## Mg<sub>13</sub>Ag<sub>2</sub> [P-1, No. 2]
PBEsol+D3(BJ) results
DOS near E<sub>F</sub> (about ±0.4 eV): 0.362 states/eV per atom

## LaCoC [P2<sub>1</sub>/c, No. 14]
r2SCAN+rVV10 results
DOS near E<sub>F</sub> (about ±0.4 eV): 0.468 states/eV per atom

## TaMo2 [P-3m1], Re substituting for Mo (next to 2 Mo and 6 Ta), 1 in 24
HSE03 results
DOS near E<sub>F</sub> (about ±0.4 eV): 0.458 states/eV per atom

## PtAuAgZn [P4mm]
PBEsol results
DOS near E<sub>F</sub> (about ±0.4 eV): 0.282 states/eV per atom

## CaLaAl<sub>2</sub>Si<sub>2</sub> [P-3m1, No. 164], neutral Ca<sub>i</sub> center, 24-atom simulation cell
HSE06 results
DOS near E<sub>F</sub> (about ±0.4 eV): 0.301 states/eV per atom

## Ru3Rh [P-6m2]
HISS results
DOS near E<sub>F</sub> (about ±0.4 eV): 0.646 states/eV per atom

## PtNi<sub>3</sub>Si<sub>5</sub> [P3m1, No. 156]
LDA results
DOS near E<sub>F</sub> (about ±0.4 eV): 0.300 states/eV per atom

## Ga<sub>4</sub>NP<sub>2</sub>As [P3m1, No. 156], neutral Ga<sub>i</sub> center, 32-atom simulation cell
r2SCAN+D3(BJ)-ATM results
DOS near E<sub>F</sub> (about ±0.4 eV): 0.095 states/eV per atom

## RuWO<sub>5</sub> [Amm2, No. 38], N<sub>O</sub> center (next to 1 Ru and 2 W), (100) biaxial strain ε<sub>∥</sub> = -0.75% (ordered-cell indexing), 5% N
LDA results
DOS near E<sub>F</sub> (about ±0.4 eV): 0.306 states/eV per atom

## GeCu<sub>2</sub>O<sub>4</sub> [Fddd, No. 70], P<sub>Ge</sub> center, site fraction 1/4
BEEF-vdW results
remark: not the ground state
DOS near E<sub>F</sub> (about ±0.4 eV): 0.226 states/eV per atom
spin polarization around the Fermi energy: -55.67 %
total spin moment per cell: 6.986 Bohr magnetons
maximum local spin moment: 0.557 Bohr magnetons

## LaRu<sub>2</sub>In<sub>2</sub>B [P4/mmm, No. 123]
r2SCAN-L results
DOS near E<sub>F</sub> (about ±0.4 eV): 0.454 states/eV per atom

## Zr3Nb5C4N4 [P1], neutral C-on-N antisite (site 2 of 4), 32-atom cell
HSE06 results
DOS near E<sub>F</sub> (about ±0.4 eV): 0.260 states/eV per atom

## Ba<sub>2</sub>Sn<sub>2</sub>S<sub>3</sub>O<sub>3</sub> [Fmmm, No. 69]
MN15-L results
remark: doubtful
DOS near E<sub>F</sub> (about ±0.4 eV): 0.222 states/eV per atom

## WAl<sub>2</sub> [Fmmm, No. 69]
LDA results
DOS near E<sub>F</sub> (about ±0.4 eV): 0.826 states/eV per atom

## D019 Ni<sub>3</sub>In, Cu<sub>Ni</sub> center, site fraction 1/18
SOGGA results
DOS near E<sub>F</sub> (about ±0.4 eV): 1.186 states/eV per atom
spin polarization around the Fermi energy: -10.98 %
maximum local spin moment: 0.118 Bohr magnetons

## Ag<sub>9</sub>Al<sub>2</sub>Sn [P4/mmm, No. 123], neutral V<sub>Ag</sub> center (site 2 of 4), 24-atom simulation cell
PBEsol results
DOS near E<sub>F</sub> (about ±0.4 eV): 0.315 states/eV per atom

## Ga<sub>5</sub>AlSn [P4/mmm, No. 123], Cd<sub>Sn</sub> center, site fraction 1/4
r2SCAN results
DOS near E<sub>F</sub> (about ±0.4 eV): 0.356 states/eV per atom

## PtAgBi<sub>6</sub> [R-3, No. 148]
PBEsol results
remark: doubtful
DOS near E<sub>F</sub> (about ±0.4 eV): 0.467 states/eV per atom

## WFeIr<sub>2</sub> [P4/mmm, No. 123]
OFR2 results
DOS near E<sub>F</sub> (about ±0.4 eV): 0.640 states/eV per atom

## AuCu<sub>5</sub>Sn<sub>5</sub>Bi [P1, No. 1], neutral V<sub>Sn</sub> center (site 1 of 5), 24-atom simulation cell
r2SCAN results
DOS near E<sub>F</sub> (about ±0.4 eV): 0.360 states/eV per atom

## SrTa<sub>3</sub>O<sub>6</sub> [R3m, No. 160], neutral V<sub>Ta</sub> center, 50-atom simulation cell
PBEsol results
DOS near E<sub>F</sub> (about ±0.4 eV): 0.382 states/eV per atom

## ScZrGa<sub>4</sub> [F-43m, No. 216], Ti<sub>Zr</sub> center, site fraction 1/4
MS1 results
DOS near E<sub>F</sub> (about ±0.4 eV): 0.410 states/eV per atom

## CaIrSn [P31m, No. 157], neutral V<sub>Ir</sub> center (next to 6 Ca and 3 Sn), 27-atom simulation cell
AM05 results
DOS near E<sub>F</sub> (about ±0.4 eV): 0.501 states/eV per atom

## MoMnFeAl [P4mm, No. 99], vanadium substituting for Mn, site fraction 1/8
v2-sregTM results
DOS near E<sub>F</sub> (about ±0.4 eV): 0.609 states/eV per atom

## Mg<sub>4</sub>RhPd<sub>2</sub>Ag [R-3m, No. 166], neutral Ag<sub>Pd</sub> center, 32-atom simulation cell
HSE06 results
DOS near E<sub>F</sub> (about ±0.4 eV): 0.331 states/eV per atom

## NbS [P-6m2, No. 187]
HSE06 results
DOS near E<sub>F</sub> (about ±0.4 eV): 0.493 states/eV per atom

## Ga<sub>3</sub>BN<sub>2</sub>P<sub>2</sub> [P3m1, No. 156], neutral V<sub>N</sub> center (next to 4 Ga), 32-atom simulation cell
HSE12s results
DOS near E<sub>F</sub> (about ±0.4 eV): 0.083 states/eV per atom

## Au<sub>3</sub>GaAl<sub>2</sub> [P2<sub>1</sub>/m, No. 11], neutral Al<sub>Ga</sub> center, 24-atom simulation cell
HSE06 results
DOS near E<sub>F</sub> (about ±0.4 eV): 0.231 states/eV per atom

## V5S8 [C2/m], Ta substituting for V (site 2 of 3), 1 in 10
r2SCAN+D3(BJ) results
DOS near E<sub>F</sub> (about ±0.4 eV): 0.336 states/eV per atom
spin polarization around the Fermi energy: 74.82 %
maximum local spin moment: 1.972 Bohr magnetons

## AgSn<sub>2</sub> [I4/mmm, No. 139]
HSE06 results
DOS near E<sub>F</sub> (about ±0.4 eV): 0.356 states/eV per atom

## Zr<sub>4</sub>Ag [I4/mmm, No. 139], Au<sub>Ag</sub> center, site fraction 1/5
PBEsol results
DOS near E<sub>F</sub> (about ±0.4 eV): 0.951 states/eV per atom

## Co3Ag3Cu [R3m], Au substituting for Ag (site 2 of 3), 8.33% Au
r2SCAN results
DOS near E<sub>F</sub> (about ±0.4 eV): 0.602 states/eV per atom
spin polarization around the Fermi energy: -56.69 %
total spin moment per cell: 22.48 Bohr magnetons
maximum local spin moment: 2.004 Bohr magnetons